First-principles data

Ti(NMe2)4 adsorbed on Si(111), with one CH3 on each top Si atom (adsorbed without dissociation, 0.87/nm²) was studied in r2SCAN+rVV10 (remark: not checked against measurements), where its adsorption energy, defined as E(adsorbate/surface) − E(surface) − E(free adsorbate) equals -0.54 eV.
pyridine adsorbed on bare α-quartz SiO2(0001), closed by siloxane bridges (adsorbed without dissociation, 0.70/nm²) was studied in CCSD(T)-corrected RPA+rSE//r2SCAN+rVV10 (remark: not checked against measurements), where its adsorption energy, defined as E(adsorbate/surface) − E(surface) − E(free adsorbate) equals -0.33 eV.
Within HSE06-D3//r2SCAN+rVV10, NH3 adsorbed on amorphous HfO2 with 6.7 F per nm² (coverage 0.84 per nm², intact) (remark: not checked against measurements; one small patch, and a learned potential made the glass; the surface is metastable, as it has a lower form; a bond of the surface opens) is found to have an adsorption energy, defined as E(adsorbate/surface) − E(surface) − E(free adsorbate) of -1.61 eV.
adsorbed cyclo-CH$_{2}$CH$_{2}$CH$_{2}$CH$_{2}$CH$_{2}$ on the (0001) surface of ruthenium was studied in optB88-vdW//rev-vdW-DF2 (remark: the same calculation in rev-vdW-DF2 missed its lab check), where its energy of adsorption (negative = exothermic) equals -0.69 eV and its formation energy w.r.t. CH$_{4}$(g) + H$_{2}$(g) equals 2.79 eV.
Within rev-vdW-DF2//r2SCAN+rVV10, GaMe2(OiPr) adsorbed on hydroxylated α-Al2O3(0001), with 15.3 bridging OH per nm² (adsorbed without dissociation, 0.73/nm²) (remark: not checked against measurements; counts from the monomer, though the vapour can be largely dimers) is found to have an adsorption energy, defined as E(adsorbate/surface) − E(surface) − E(free adsorbate) of -1.57 eV.
AlHI2 adsorbed on Mo(110) was studied in rev-vdW-DF2 (remark: this method missed its lab check; a bond is so stretched that an adsorbate may be little more than its pieces; some starts fell apart, so it may be short-lived), where its energy of adsorption (negative = exothermic) equals -4.20 eV and its formation energy, ΔE$_{form}$, using solid Al, HI gas and H$_{2}$ gas as references equals -5.62 eV.